Calculated properties

Compound; Space group; System; Functional; Remark; Result
gas-phase reaction Si(CH3)3(OC(CH3)(CHC(CH3)(O))) → Si(CH3)3(OC(CH3)(CHCO)) + CH3; -; -; a collision-limit estimate on CCSD(T)//PBE0-D3(BJ) with Lindemann falloff; not checked against measurements; log10 of an upper bound on the rate constant in s⁻¹ at 300 °C, in 100 Pa of N2 -12.7
SiCl3F(ads) → SiCl2F(ads) + Cl(ads) on Si-terminated IrSi(011) (axes b < a < c); -; -; optB88-vdW//rev-vdW-DF2; the same calculation in rev-vdW-DF2 missed its lab check; "Ea from the adsorbed reactant 0.87 eV; transition-state energy referenced to the vapor-phase reactant 0.34 eV"
polar orthorhombic Hf0.5Zr0.5O2 (space group 29) with cation-site Sc at 6.25% and compensating O vacancies on 1.56% of the O sublattice; -; -2% biaxially strained (111) film, disorder represented by a single Hf15Zr15Sc2O63 SQS, concerted polarization flip via Pbcm as the oxygens pass between cations from one side of their plane to the other; HSE06 on r2SCAN+rVV10 geometries; not checked against measurements; polarization reversal barrier 164.6 meV per formula unit
c-boron phosphide; -; Mo_B defect; HSE06 hybrid DFT; -; "most positive thermodynamically stable charge state 1 e; lowest stable defect charge state -1 e"
In on Sn's site in free-standing monolayer 1T-SnS2; -; -; HSE06 hybrid DFT; "a lower bound, as the guest's own compounds aren't counted; not checked against measurements"; "ΔHf(q = 0), Sn-rich, In referenced to its elemental solid 1.13 eV; ΔHf(q = 0), S-rich, In referenced to its elemental solid -0.23 eV"
gaseous Hf(acac)3(OiPr); -; from the crystal with space group Pna21, 4 formula units per primitive cell, hypothetical packing copied from the Zr analogue; rev-vdW-DF2; -; "dipole moment 2.64 D; average Hf–O bond length 2.133 Å"
C2H4/Ir(211) adsorption system; -; -; r2SCAN+rVV10//rev-vdW-DF2; the same calculation in rev-vdW-DF2 missed its lab check on binding energies; "adsorption free energy in the harmonic approximation at 200 °C and 10 Pa -1.05 eV; adsorption free energy in the harmonic approximation at 300 °C and 10 Pa -0.81 eV; adsorption free energy in the harmonic approximation at 400 °C and 10 Pa -0.56 eV"
wurtzite GaN; P63mc; Si on Ga's site next to a vacancy of Ga, charge +1, spin 3/2, about C1 symmetry, nucleus: N with 3 Ga at 1.93 to 1.94 Å, with the most spin; HSE06 hybrid DFT; "a state with opposed spins is lower; the ground state is unsure"; "¹⁴N isotropic hyperfine coupling constant 11.5 MHz; nitrogen-14 anisotropic hyperfine parameter (A∥ − a)/2 13.0 MHz; CQ(¹⁴N) 4.45 MHz; nuclear quadrupole coupling asymmetry η 0.03; atomic spin population (Voronoi partitioning) 0.874 electrons; l = 0 projected spin population in the atom's PAW sphere 0.023 electrons"
bare C54-TiSi2(001); -; "reaction Ru(chd)(CO)3 → Ru(chd)(CO)2* + CO* (with further changes of bonds; Ru(chd)(CO)3 = tricarbonyl(1,3-cyclohexadiene)ruthenium), 1.57 nm² cell, gas at 10 Pa"; transition-state theory on rev-vdW-DF2//r2SCAN+rVV10; "this method missed its lab check on sticking probabilities; includes a rearrangement of the surface; other bonds change too; the adsorbed molecule has a nearly broken bond; the slab has a lower form; with estimated vibrations"; "log10(r_net / s⁻¹) per site at 150 °C, competing reactions neglected 4.0; log10(r_net / s⁻¹) per site at 250 °C, competing reactions neglected 4.1; log10(r_net / s⁻¹) per site at 350 °C, competing reactions neglected 4.0; log10(r_net / s⁻¹) per site at 450 °C, competing reactions neglected 3.9"
rutile TiO2 with 4 Ga for Ti and 4 Sb for Ti in 8 formula units; -; lowest arrangement found, stress-free, space group P-421m; r2SCAN+rVV10; not checked against measurements; "fraction of O character at the top of the valence band 1; relative contribution of O orbitals to the CB edge 0.38; relative contribution of Sb orbitals to the CB edge 0.35; relative contribution of Ga orbitals to the CB edge 0.27"
amorphous SiO2 with 4.1 OH/nm²; -; "reaction [C2H3O2]* + Mo(CO)6 → [C2H3O2]Mo(CO)5* + CO at a full inhibitor layer of acetic acid (bound by AcOH + OH* → C2H3O2* + H2O; 3.4 per nm²), supercell area 1.45 nm², p_gas = 10 Pa"; transition-state theory on r2SCAN+rVV10; "not checked against measurements; one patch of a glass that a learned potential made; the slab has a lower form; with estimated vibrations"; "Arrhenius activation energy for product desorption into the gas phase at 250 °C 0.11 eV; lg(A/s⁻¹), desorption of the gaseous product, T = 250 °C 13.5; log10[k_des(product) (s⁻¹)] at 250 °C 12.5"
bare Co(0001); -; full inhibitor layer of acetylacetone (enol) (bound by Hacac → C5H7O2* + ½ H2), 1.47 nm² cell, 2.7 molecules per nm²; r2SCAN+rVV10; -; workfunction 3.16 eV
gaseous GaMe(OtBu); -; name: (tert-butoxo)(methyl)gallium; PBE0-D3(BJ)//ωB97X-D3(BJ); not checked against measurements; "VIE 7.28 eV; adiabatic ionisation energy 6.27 eV; E(neutral) − E(anion) with both at the neutral equilibrium geometry 0.90 eV; adiabatic electron affinity 1.33 eV; anion VDE 1.59 eV"
Rh; Fm-3m; Cd on Rh's site at the top of the slip by 1/6[11-2] on (111); r2SCAN meta-GGA; not checked against measurements; "ΔE_seg (site adjacent to the fault plane, nearest position, negative = segregation favored) -0.203 eV; change in fault energy per 1% of sites, estimated for a dilute random solid solution -9.1 mJ/m²"
PtSi (platinum silicide); Pnma; freestanding 0.6-nm-thick (001)-oriented thin film, 8-atomic-layer slab, both surfaces Si-terminated, unrelaxed spacing of 0.66 Å to the subsurface Pt layer, T = 300 K, transport along [100]; PBEsol + non-self-consistent spin-orbit coupling on rescaled r2SCAN geometries; not checked against measurements; "ballistic Landauer conductance per unit width at μ − EF = -0.2 eV 3.68 G₀/nm; ballistic Landauer conductance per unit width at μ − EF = -0.1 eV 3.25 G₀/nm; ballistic Landauer conductance per unit width at μ − EF = +0.1 eV 3.56 G₀/nm; ballistic Landauer conductance per unit width at μ − EF = +0.2 eV 3.42 G₀/nm"
beta-gallium oxide; C2/m; N_i defect, charge +1, spin 1, about Cs symmetry, nucleus: Ga with 5 O at 1.91 to 2.09 Å and 1 N at 2.04 Å, 2.04 Å from the atom with the most spin, mean of 2 alike; HSE06 hybrid DFT; the isotropic part lacks core polarization; "gallium-69 contact hyperfine constant 70.3 MHz; axial hyperfine coupling constant b of ⁶⁹Ga (with A∥ = a + 2b) 9.94 MHz"